Task: estimate the r2SCAN result for an added Pt atom in NiSi2 [Fm-3m] (having taken the site of one Ni, which it pushed off) (remark: the real crystal may never be dilute in its defects).
Answer: distance of the Pt defect from the nearest ideal Ni lattice position 0.05 Å